DFT results

PBEsol ΔSCF on r2SCAN+rVV10 geometries gives a Zr atom (bonded to 3 N, H and 2 C, and to W of the surface) of intact adsorbed ZrCp(NMe2)3 on uncovered (110) face of tungsten (coverage 0.88 per nm²) (remark: not checked against measurements; partly dissociated, with a bond stretched by over 18%; less sure for a transition metal in a compound) a core-level Zr 3d5/2 binding-energy shift (relative to Zr bonded to 3 N and 5 C in gaseous ZrCp(NMe2)3, after adding the adsorbate-free surface's work function) of -0.43 eV.
RPBE gives sulfur impurity diffusion along the Σ7 [-111](321) STGB of FCC rhodium (remark: the same calculation in r2SCAN missed its lab check) an activation energy Q for diffusion parallel to [-111], incl. any defect formation of 1.27 eV, an activation energy Q for diffusion parallel to [1-45], incl. any defect formation of 1.72 eV, an activation energy difference relative to bulk diffusion, along the easiest direction of -0.80 eV and a Q_gb − Q_v + E_seg (minimum over directions, E_seg < 0 for segregation) of -2.22 eV.
rev-vdW-DF2//r2SCAN+rVV10 predicts that the ligand transfer F* + AlCl(CH3)2 → CH3* + AlFCl(CH3), which hands CH3 to a top In atom (originally bonded to 6 F; already with 2 CH3 in place of as many F) on (01-12) surface of InF3 (1.17 nm² cell) (remark: not checked against measurements; other bonds change too) has an energy of reaction between the separated reactants and the separated products of -0.24 eV, a ΔE from separated reactants to adsorbed products, prior to desorption of -2.77 eV and an energy to desorb the gaseous product of 2.53 eV.
rev-vdW-DF2 predicts that the reaction Al(CH3CH(CH2)CH3)3* → Al(CH3CH(CH2)CH3)2* + CH3CH(CH2)CH3* on Al-terminated RuAl(100) precovered with 2.5 (Cp) per nm² (1.61 nm² cell) has a length of the breaking Al-C bond in the transition state of 2.35 Å, a magnitude of the imaginary frequency at the transition state in the rigid-slab approximation of 417 1/cm, a total net Bader charge of the adsorbed species in the TS geometry of -0.02 e and a ZPE difference between transition state and initial state of -0.02 eV.
HSE06 gives Mg on Hf's site next to Si on Hf's site in HfO2 (Pca21) (charge -1, spin 1/2, about C1 symmetry, nucleus: Hf with 7 O at 2.09 to 2.22 Å, 3.58 Å from the atom with the most spin) (remark: this charge is never the stable one; the electron may be partly the host's own; the isotropic part lacks core polarization) a ¹⁷⁷Hf Fermi contact hyperfine interaction of -7.43 MHz and a dipolar ¹⁷⁷Hf hyperfine coupling constant T (A∥ = a_iso + 2T) of 0.26 MHz.
HSE06 on r2SCAN geometries gives an O atom (bonded to 4 In; 2.68 Å from the defect) at an O vacancy holding one H (charge +1; as H on metal; the missing O was bonded to 4 In; nearest metals In at 2.1 Å, In at 2.2 Å, In at 2.2 Å, In at 2.4 Å and In at 3.8 Å) in In-Zn-O in the amorphous phase (In:Zn at. ratio 5:1) (remark: such values missed their lab check; a learned potential made the glass; includes a lasting rearrangement of the glass) a C_Q(¹⁷O) of 2.79 MHz.
LC-ωPBE-D3(BJ)/SMD//B3LYP-D4 predicts that OH⁻ attack on a Ge(OH)3-OGe(OH)3 cluster representing GeO2 with Ge–O bond rupture in aqueous medium (2 further explicit waters, etchant at 1 mol/L, associative path) (remark: this method missed its lab check; the change with temperature is unreliable) has a common logarithm of the transition-state theory (TST) rate per bond per second in 1 molar etchant at 80 °C of 8.1.
r2SCAN with a full core hole predicts that an O atom (neighbours Zn at 1.85 Å (which has 4 O), Zn at 1.87 Å (4 O), Zn at 1.89 Å (4 O)) in In-Zn-O in the amorphous phase (In:Zn at. ratio 1:3) (defect-free, quenched sample 6, 1 eV broadening, energy scale calibrated to ZnO's measured peak) (remark: not checked against measurements; a learned potential made the glass) has an O K-edge absorption intensity at the top of peak 1 of 3 (as a cross section) of 0.97 Mb, a X-ray absorption cross-section σ at the 2nd of 3 O K-edge peaks of 0.70 Mb and an O K-edge absorption cross section at the 3rd of 3 peaks of 0.57 Mb.
PBEsol on HSE06 geometries predicts that the C–Zr complex (CN–ZrAl) in AlN (charge -1, spin 1/2, about Cs symmetry, nucleus: Al with 4 N at 1.87 to 1.93 Å, 2.91 Å from the atom with the most spin, mean of 2 alike) has a quadrupole coupling constant C_Q(²⁷Al) of -2.74 MHz and a spin density integrated over the atom's Voronoi cell of 0.049 electrons.
HSE06 predicts that Co replacing Ti (CoTi) in rutile (TiO2) (charge 0, spin 1/2, about C1 symmetry, nucleus: O with 1 Co at 1.85 Å and 2 Ti at 1.96 to 2.06 Å, 1.85 Å from the atom with the most spin) (remark: a lower, rearranged state exists) has a ¹⁷O A-tensor eigenvalue of smallest magnitude of 5.33 MHz, a ¹⁷O A-tensor eigenvalue of intermediate magnitude of 22.3 MHz, a largest-magnitude principal value of the ¹⁷O hyperfine tensor of -30.5 MHz and a core-polarisation term of the isotropic ¹⁷O HFCC of 4.13 MHz.
HSE06 predicts that nitrogen on the oxygen site near the interface of a-HfO2 on a-InGaZn4O7 (0.2 Å into the amorphous InGaZn4O7 from interface 2, at a site bonded to 2 Hf + 1 Zn) (remark: one site in one model; a metastable level; the glass itself may hold the carrier; this method missed its lab check) has an ε(+2/+1) − E_VBM, a-InGaZn4O7 of 2.11 eV, a separation between the amorphous InGaZn4O7 conduction-band edge and the +2/+1 trap level, E_C − E_t of 0.37 eV, an ε(+2/+1) − E_VBM, a-HfO2 of 2.13 eV and a separation between the amorphous HfO2 conduction-band edge and the +2/+1 trap level, E_C − E_t of 3.43 eV.
r2SCAN+rVV10 gives polar Pca2₁ Hf0.5Zr0.5O2 containing Ag on 6.25% of cation sites together with compensating O-site vacancies on 4.69% of O sites (stress-free, one quasi-random Hf15Zr15Ag2O61 cell, single domain, axis 1 the long one and 3 along the polarization as counted from fluorite) a clamped-ion elastic stiffness C33 of 430 GPa.
harmonic transition-state theory on rev-vdW-DF2 predicts that the surface reaction CH3CH(CH3)OH_ads → CH3CH(CH3)O_ads + H_ads on Ru(0001) with 2.0 × 10¹⁴ cm⁻² of preadsorbed CH2CHCHCH2 (1.02 nm² cell) (remark: this method missed its lab check on clean surfaces' barriers; any barrier to entering the layer is left out; may be too fast, as any rise to the separated fragments isn't counted) has a log10 of the probability of reaction per impinging gas molecule at 300 °C, provided the layer does not block it of -0.9.
HSE06 on r2SCAN geometries gives an In atom (neighbours O at 2.11, 2.14, 2.14, 2.19 and 2.35 Å; nearest metal In at 3.09 Å; 2.5 Å from the defect) at an O vacancy holding one H (charge 0; as H on metal; the missing O was bonded to 4 In; nearest metals In at 2.4 Å, In at 2.5 Å, In at 2.5 Å, In at 2.5 Å and In at 2.6 Å) in amorphous In2O3 (a-In2O3) (remark: not checked against measurements; a learned potential made the glass; it may ionize in a larger cell; this method's Ga and In couplings were 30 to 70% too small in two measured radicals; the isotropic part lacks core polarization; this form is never the stable one in HSE06) a ¹¹⁵In Fermi contact hyperfine coupling of 508 MHz, a smallest-magnitude principal value of the ¹¹⁵In hyperfine tensor of 477 MHz, a principal value of A(¹¹⁵In) with the second-largest magnitude of 478 MHz and a principal ¹¹⁵In hyperfine coupling constant of greatest magnitude of 569 MHz.
LDA predicts that Be/Hf co-substituted wurtzite GaN with cation-site fractions of 16.7% Be and 16.7% Hf (stress-free, one quasi-random Ga32Be8Hf8N48 cell, uniform polarization reversal through the layered hexagonal structure) (remark: the same calculation in r2SCAN+rVV10 missed its lab check; real films switch at far lower fields) has an intrinsic E_c from the steepest slope of the path (forward) of 25.4 MV/cm and an E_c (intrinsic, max. path slope, backward) of 24.8 MV/cm.
r2SCAN with HSE06 band edges + a hydrogenic model with r2SCAN's band mass predicts that the Cu interstitial (Cu_i) in Al8SbAs7 (F-43m) (an ordered alloy, in the growth that favours it most, with chemical potentials relative to the elements of -0.09 eV for Cu) (remark: a lower state may be missing; not checked against measurements) has a defect formation energy of the 0 charge state for E_F at the valence band edge of 2.12 eV.